DFT results

- gas-phase ion-pair formation e⁻ + GeHMe2Cl → GeHMe2⁺ + Cl⁻ + e⁻: PBE0-D3(BJ)//ωB97X-D3(BJ) (remark: not checked against measurements) reaction threshold energy from thermochemistry at 0 K 7.56 eV
- (Be, Si)-codoped w-AlN with Be on 25% and Si on 25% of cation sites, no applied stress, one SQS realization with cell contents Al24Be12Si12N48: DFT-PBEsol (remark: the same calculation in r2SCAN+rVV10 missed its lab check) square of the thickness-mode electromechanical coupling factor kt 4.0 %
- clean GaN(10-10) surface, etch step CH2F2(g) → CH2F (on 1 N) + F (on 1 Ga) (CH2F2 breaking its C-F bond), A_cell = 0.99 nm²: transition-state theory on r2SCAN+rVV10 (remark: not checked against measurements) log10 reaction rate (s⁻¹ per free site, from gas, 1 Torr, 250 °C) -4.6, log10 reaction rate (s⁻¹ per free site, from gas, 1 Torr, 600 °C) -1.7, log10 of the rate constant in s⁻¹ for reaction from the adsorbed state at 25 °C -9.8, log10 of the rate constant in s⁻¹ for reaction from the adsorbed state at 250 °C 0.0, log10 of the rate constant in s⁻¹ for reaction from the adsorbed state at 600 °C 5.2
- coincidence interface of Ru(0001) with Ta-terminated WC-type TaN(0001), domain-matched at 16:13 surface unit cells, 13.9° twist, TaN carrying strains of 2.2% and 2.2%: DFT-PBEsol (remark: the same calculation in r2SCAN missed its lab check; an idealized interface) W_adh 5.81 J/m²
- clean Cr2O3(01-12), reaction Cr* + CH3SH(g) → Cr(SCH3)* + H* (on O) at a top Cr atom (originally bonded to 5 O), 1.32 nm² slab cell: RPBE//r2SCAN+rVV10 (remark: not checked against measurements) ligand-uptake reaction energy -0.42 eV
- reaction TiCpCl3* + Al* → TiCpCl2* + AlCl* on Al-terminated Al3Ti(110): r2SCAN+rVV10//rev-vdW-DF2 (remark: the same calculation in rev-vdW-DF2 missed its lab check; may include the slab's own magnetism; a lower path, on which other bonds change too, may exist; a lower minimum lies just before the saddle) activation energy relative to the separately adsorbed reactants 0.56 eV
- gas-phase dissociative ionization e⁻ + ZrMe → Zr + CH3⁺ + 2 e⁻: ωB97M-V//ωB97X-D3(BJ) (remark: not checked against measurements; a ground state's spin is unsure; an atom's spin-orbit lowering may be too small) reaction threshold energy from thermochemistry at 0 K 12.34 eV
- amorphous HfO2 with 6.7 OH per nm², bis(ethylcyclopentadienyl)ruthenium adsorbed on a full inhibitor layer of acetylacetone (enol) (bound by Hacac + OH* → C5H7O2* + H2O; 3.3 per nm²), less one molecule per cell,, 1.19 nm² cell, gas at 10 Pa: transition-state theory on r2SCAN+rVV10 (remark: not checked against measurements; crowded by its periodic images; one patch of a glass that a learned potential made; with estimated vibrations) base-10 logarithm of the equilibrium fractional coverage of the intact adsorbate at 250 °C, without reactions -7.5
- otherwise H-covered Si(110), band of the Si-H stretch of SiH bonded to Ge and two Si (one mode per cell) at the reacting site before the step SiH2Cl* → SiH* + HCl(g) (at two bonded surface atoms (Ge-SiH2Cl and Ge-H)), 1.3 nm² cell: DFT-PBEsol harmonic wavenumber 2098 cm^-1
- hydroxylated monoclinic ZrO2 (-111) surface with a bridging OH density of 4.5 nm⁻², reaction C4H9S* + H2O → BuSH + OH* at a full inhibitor layer of butanethiol (bound by BuSH + OH* → C4H9S* + H2O; 3.0 per nm²), surface cell area 1.33 nm², p = 10 Pa: transition-state theory on ωB97M-V//r2SCAN+rVV10 (remark: r2SCAN+rVV10 missed its lab check on layers' densities and losses) Arrhenius Ea of the reaction from the adsorbed state at 250 °C 0.61 eV, base-10 logarithm of the unimolecular rate constant from the adsorbed state in s⁻¹ at 250 °C 6.4, log10 kr (reverse reaction, kr in s⁻¹) at 250 °C 9.9, Arrhenius activation energy of the gaseous product's desorption step, 250 °C 0.98 eV, common logarithm of k_des in s⁻¹ for the volatile product at 250 °C 8.2, log10 of the fraction of impinging molecules that react at 250 °C -3.6
- amorphous InGaZnO_x (In/Ga/Zn molar ratio 4/2/3), O atom (neighbours Zn at 1.99 Å (which has 4 O), In at 2.20 Å (5 O), In at 2.21 Å (6 O), In at 2.28 Å (6 O)), pristine, quenched model 4, 1 eV broadening, energies calibrated against the measured ZnO peak: r2SCAN with half a core hole (remark: such values missed their lab check; a learned potential made the glass) photon energy at which the O K-edge absorption cross section first reaches 0.25 Mb 531.21 eV, E_centroid (O K-edge XAS, 528–548 eV) 538.33 eV, energy of the 1st of 3 peaks in the oxygen K-edge X-ray absorption spectrum 533.0 eV, photon energy of O K-edge absorption peak 2 of 3 535.1 eV, O K-edge XANES peak position (peak 3 of 3) 537.4 eV
- elementary step BCl3* + * → BCl2* + Cl* on Ir(111): r2SCAN+rVV10//rev-vdW-DF2 (remark: not checked against measurements) reaction energy E_rxn, non-interacting separate adsorbates -0.63 eV